Compound  Symmetry  System  Method  Remark  Result
Sn₂CdZnO₄  P4/mmm  -  MACE-MPA-0 (machine-learned potential)  -  elastic constant C44 17.22 GPa; Poisson's ratio (Hill average) 0.413; longitudinal speed of sound in a polycrystal 4.346 km/s; transverse speed of sound in a polycrystal 1.670 km/s; elastic Debye temperature 230.1 K
HgZn2S3  P3m1  -  Stillinger-Weber (force field)  -  elastic constant C44 21.99 GPa; Poisson's ratio (Hill average) 0.357; longitudinal speed of sound in a polycrystal 4.688 km/s; transverse speed of sound in a polycrystal 2.212 km/s; elastic Debye temperature 266.6 K
NaLaPb₂O₆  P4/mmm  -  MACE-MPA-0 (machine-learned potential)  -  elastic constant C44 37.74 GPa; Poisson's ratio (Hill average) 0.317; longitudinal speed of sound in a polycrystal 5.059 km/s; transverse speed of sound in a polycrystal 2.618 km/s; elastic Debye temperature 351.3 K
Sc₃Tl  Pm3̄m  -  DFT (PBE)  -  elastic constant C44 32.25 GPa; Poisson's ratio (Hill average) 0.300; longitudinal speed of sound in a polycrystal 3.998 km/s; transverse speed of sound in a polycrystal 2.136 km/s; elastic Debye temperature 248.6 K
CoSe  Fm-3m  at 3 GPa  DFT (PBEsol)  -  elastic constant C44 14.31 GPa; Poisson's ratio (Hill average) 0.398
Hg₂SeTe  P3m1  -  DFT (LDA)  doubtful  elastic constant C44 11.37 GPa; Poisson's ratio (Hill average) 0.386; longitudinal speed of sound in a polycrystal 2.882 km/s; transverse speed of sound in a polycrystal 1.244 km/s; elastic Debye temperature 133.5 K
CaSc₂Ge₂  P4mm  -  PET-OMAD-S (machine-learned potential)  -  elastic constant C44 2.30 GPa
CsCl-type LiAg  Pm-3m  -  DFT (PBE)  -  elastic constant C44 30.05 GPa; Poisson's ratio (Hill average) 0.358
NiCd₃  Pm3̄m  -  DFT (PBEsol)  -  elastic constant C44 47.21 GPa; Poisson's ratio (Hill average) 0.357; longitudinal speed of sound in a polycrystal 3.821 km/s; transverse speed of sound in a polycrystal 1.800 km/s; elastic Debye temperature 234.2 K
NaVO2S  P4/mmm  -  PET-OMat-S (machine-learned potential)  -  elastic constant C44 44.83 GPa; Poisson's ratio (Hill average) 0.236; longitudinal speed of sound in a polycrystal 8.047 km/s; transverse speed of sound in a polycrystal 4.730 km/s; elastic Debye temperature 651.9 K
WSiGe  P3212  -  DFT (PBEsol)  -  elastic constant C44 122.6 GPa; Poisson's ratio (Hill average) 0.244; longitudinal speed of sound in a polycrystal 5.869 km/s; transverse speed of sound in a polycrystal 3.415 km/s; elastic Debye temperature 466.9 K
In₂PI  R3m  -  PET-OMAD-S+D3(BJ) (machine-learned potential)  -  elastic constant C44 5.45 GPa; Poisson's ratio (Hill average) 0.305